Simulation summary

KBiSe2 in R-3m by r2SCAN+rVV10 -> K/μ 1.67, speed of longitudinal sound waves 3.50 km/s, sound velocity vT (shear mode) 2.02 km/s, average speed of sound 2.24 km/s, Debye temperature (ΘD) 215 K, amorphous limit of the lattice thermal conductivity 0.43 W m-1 K-1
ScTiIr2 in P4/mmm by r²SCAN (remark: metallic, and in good metals electrons carry most of the heat) -> K/μ 2.19, speed of longitudinal sound waves 5.06 km/s, sound velocity vT (shear mode) 2.70 km/s, average speed of sound 3.01 km/s, Debye temperature (ΘD) 358 K, amorphous limit of the lattice thermal conductivity 0.92 W m-1 K-1
ordered CuIn0.5Al0.5S2 in No. 82 by r²SCAN -> K/μ 2.54, speed of longitudinal sound waves 5.41 km/s, sound velocity vT (shear mode) 2.75 km/s, average speed of sound 3.08 km/s, Debye temperature (ΘD) 340 K, amorphous limit of the lattice thermal conductivity 0.83 W m-1 K-1
Ba(OH)2·H2O in Pmc21 by r2SCAN+rVV10 -> K/μ 2.38, speed of longitudinal sound waves 4.22 km/s, sound velocity vT (shear mode) 2.19 km/s, average speed of sound 2.45 km/s, Debye temperature (ΘD) 335 K, amorphous limit of the lattice thermal conductivity 1.0 W m-1 K-1
As1 Bi1 Ca1 Mg2 in No. 156 by r2SCAN+rVV10 -> K/μ 1.46, speed of longitudinal sound waves 4.37 km/s, sound velocity vT (shear mode) 2.61 km/s, average speed of sound 2.89 km/s, Debye temperature (ΘD) 290 K, amorphous limit of the lattice thermal conductivity 0.60 W m-1 K-1
Ti2FeCoIr2Al2 in P-4m2 by r²SCAN (remark: metallic, and in good metals electrons carry most of the heat) -> K/μ 1.73, speed of longitudinal sound waves 6.20 km/s, sound velocity vT (shear mode) 3.54 km/s, average speed of sound 3.93 km/s, Debye temperature (ΘD) 495 K, amorphous limit of the lattice thermal conductivity 1.3 W m-1 K-1
MgAg12Al6 in R-3 by r²SCAN (remark: metallic, and in good metals electrons carry most of the heat) -> K/μ 3.23, speed of longitudinal sound waves 4.34 km/s, sound velocity vT (shear mode) 2.03 km/s, average speed of sound 2.29 km/s, Debye temperature (ΘD) 267 K, amorphous limit of the lattice thermal conductivity 0.72 W m-1 K-1
Al2 Ca1 Te4 in No. 97 by r2SCAN+rVV10 -> K/μ 2.03, speed of longitudinal sound waves 3.37 km/s, sound velocity vT (shear mode) 1.84 km/s, average speed of sound 2.05 km/s, Debye temperature (ΘD) 194 K, amorphous limit of the lattice thermal conductivity 0.39 W m-1 K-1
CaZrTiIr2 in I-4m2 by r²SCAN (remark: metallic, and in good metals electrons carry most of the heat) -> K/μ 4.08, speed of longitudinal sound waves 4.39 km/s, sound velocity vT (shear mode) 1.88 km/s, average speed of sound 2.13 km/s, Debye temperature (ΘD) 230 K, amorphous limit of the lattice thermal conductivity 0.60 W m-1 K-1
Co2 In1 Ti3 in No. 123 by r²SCAN (remark: metallic, and in good metals electrons carry most of the heat) -> K/μ 1.82, speed of longitudinal sound waves 5.74 km/s, sound velocity vT (shear mode) 3.23 km/s, average speed of sound 3.59 km/s, Debye temperature (ΘD) 432 K, amorphous limit of the lattice thermal conductivity 1.1 W m-1 K-1
LiFeSiO4 in Pc by r2SCAN+U -> K/μ 2.13, speed of longitudinal sound waves 5.80 km/s, sound velocity vT (shear mode) 3.11 km/s, average speed of sound 3.48 km/s, Debye temperature (ΘD) 454 K, amorphous limit of the lattice thermal conductivity 1.3 W m-1 K-1
MgCo6Ge6 in P6/mmm by r²SCAN (remark: metallic, and in good metals electrons carry most of the heat) -> K/μ 1.73, speed of longitudinal sound waves 6.19 km/s, sound velocity vT (shear mode) 3.54 km/s, average speed of sound 3.93 km/s, Debye temperature (ΘD) 501 K, amorphous limit of the lattice thermal conductivity 1.4 W m-1 K-1